DFT results

OH-terminated α-cristobalite SiO$_{2}$(101) with 4.9 single Si-OH groups per nm², band of the umbrella of CH3 bonded to Si (3 modes per cell) at the reacting site before the step O-SiMe3* + AlMe3 → O-AlMe2* + SiMe4 (earlier: SiMe3(NMe2) binds at O-H and loses NMe2 as HNMe2), supercell cross-section 1.6 nm² / rev-vdW-DF2 (remark: such values missed their lab check in r2SCAN+rVV10) / intensity-weighted mean harmonic frequency 1243 cm⁻¹